First-principles data

bixbyite In₂O₃ (space group Ia3̄, #206), Mo substituting for In (MoIn), charge +1, spin 1, on the In site with 6 O at a mean 2.19 Å, about C2 symmetry, nucleus: In with 6 O at 2.11 to 2.24 Å, 3.85 Å from the atom with the most spin, mean of 2 alike | PBEsol on HSE06 geometries (remark: rough, as it's sensitive to the k-mesh; the isotropic part lacks core polarization) | isotropic ¹¹⁵In hyperfine coupling a: 20.1 MHz | axial ¹¹⁵In hyperfine coupling b (A∥ = a + 2b): 0.30 MHz